Calculated properties

According to DFT-PBEsol, the BaUTe4 (1 0 0) surface [C2/m, monoclinic] (6.1 Å film) has a density of states within about 0.2 eV of the Fermi level of 1.217 states/eV per atom, a spin polarisation near the Fermi level of 90.59 % and a largest spin moment on one atom of 2.170 μB.
At the DFT-PBEsol level, a (001) surface slab of VFe2Pt2 (about 8 Å thick ({110} on the underlying tetragonal axes), with Pd for the outermost Pt) (remark: doubtful) shows a density of states within about 0.2 eV of the Fermi level of 1.010 states/eV per atom, a spin polarisation near the Fermi level of -36.37 % and a largest spin moment on one atom of 2.713 μB.
According to DFT-PBEsol, the Ti3Sb (3 1 1) surface [Pm-3m, cubic] (12.4 Å film) has a density of states within about 0.2 eV of the Fermi level of 1.289 states/eV per atom.
At the r2SCAN+rVV10 level, dhcp FeH [P6_3/mmc, hexagonal] shows a density of states within about 0.2 eV of the Fermi level of 0.467 states/eV per atom, a spin polarisation near the Fermi level of -64.27 % and a largest spin moment on one atom of 2.620 μB.
At the DFT-PBEsol level, a (010) surface slab of Nb3Pd (about 9 Å thick ({110} on the underlying cubic axes), with V for the outermost Nb) shows a density of states within about 0.2 eV of the Fermi level of 1.204 states/eV per atom and a spin polarisation near the Fermi level of -0.27 %.
At the DFT-PBEsol level, the TaNb4 (0 0 1) surface [I4/m, tetragonal] (4.9 Å film) shows a density of states within about 0.2 eV of the Fermi level of 0.850 states/eV per atom.
At the HSEsol level, the Hf6CoPd2 (0 1 0) surface [Amm2, orthorhombic] (13.7 Å film) shows a density of states within about 0.2 eV of the Fermi level of 0.715 states/eV per atom.
According to DFT-PBEsol, the inverse Heusler Mn2CoGa (1 1 0) surface (4.0 Å film) has a density of states within about 0.2 eV of the Fermi level of 0.665 states/eV per atom, a spin polarisation near the Fermi level of -33.93 % and a largest spin moment on one atom of 3.765 μB.
According to DFT-PBEsol, the CaMnRuSi2 (1 0 0) surface [I-4m2, tetragonal] (6.0 Å film) has a density of states within about 0.2 eV of the Fermi level of 0.641 states/eV per atom and a largest spin moment on one atom of 3.071 μB.
According to DFT-PBEsol, Co2NiGa3 [P4/mmm] has a density of states within about 0.2 eV of the Fermi level of 0.523 states/eV per atom, a shear modulus (Hill average) of 66.01 GPa, a Young's modulus (Hill average) of 177.6 GPa, an elastic constant C11 of 261.3 GPa, an elastic constant C12 of 142.1 GPa and an elastic constant C13 of 178.4 GPa.
According to rev-vdW-DF2, the MnAu3 (0001) surface [P6_3/mmc, hexagonal] (11.7 Å film) (remark: not the ground state) has a density of states within about 0.2 eV of the Fermi level of 0.472 states/eV per atom and a largest spin moment on one atom of 4.076 μB.
According to DFT-PBEsol, the Ni6SnTeSe (1 0 0) surface [I4mm, tetragonal] (7.4 Å film) has a density of states within about 0.2 eV of the Fermi level of 0.840 states/eV per atom.
At the DFT-HSE06 level, the (100) surface of RhCo [I41/amd] (5.4 Å film) shows a density of states within about 0.2 eV of the Fermi level of 0.336 states/eV per atom, a spin polarisation near the Fermi level of -56.17 % and a largest spin moment on one atom of 2.247 μB.
At the DFT-PBEsol level, the (10-10) surface of Ru2RhAl3 [P-3m1] (10.9 Å film) shows a density of states within about 0.2 eV of the Fermi level of 0.656 states/eV per atom.
According to DFT-HSE06, the AuAg (1 1 0) surface [Pmma, orthorhombic] (12.2 Å film) has a density of states within about 0.2 eV of the Fermi level of 0.247 states/eV per atom.
According to DFT-PBEsol, the TiMoN (1 1 0) surface [I4_1md, tetragonal] (5.9 Å film) has a density of states within about 0.2 eV of the Fermi level of 0.956 states/eV per atom.
According to HISS, the BaAu5 (10-10) surface [P6/mmm, hexagonal] (16.0 Å film) has a density of states within about 0.2 eV of the Fermi level of 0.289 states/eV per atom.
According to r2SCAN+SOC, Pd2AuSi4 [R-3m] has a density of states within about 0.2 eV of the Fermi level of 0.276 states/eV per atom.
At the vdW-DF-C09 level, the CaTaIr (1 0 1) surface [P4/nmm, tetragonal] (7.5 Å film) shows a density of states within about 0.2 eV of the Fermi level of 0.881 states/eV per atom.
At the DFT-r2SCAN level, La2AgAs [Cmcm, orthorhombic] shows a density of states within about 0.2 eV of the Fermi level of 0.657 states/eV per atom.
According to DFT-HSE06, the Zr2Mo2C3 (11-20) surface [R3m, rhombohedral] (4.7 Å film) has a density of states within about 0.2 eV of the Fermi level of 0.368 states/eV per atom.
According to DFT-r2SCAN, TaMo3C2N2 [P-6m2, hexagonal] has a density of states within about 0.2 eV of the Fermi level of 0.240 states/eV per atom.
According to DFT-HSE06, the HfZr3CN3 (1 1 0) surface [P4mm, tetragonal] (9.1 Å film) has a density of states within about 0.2 eV of the Fermi level of 0.211 states/eV per atom.
According to SG4, a freestanding sheet of TaSn2S2Se4 [C2/m, monoclinic] (1 layer) has a density of states within about 0.2 eV of the Fermi level of 0.185 states/eV per atom.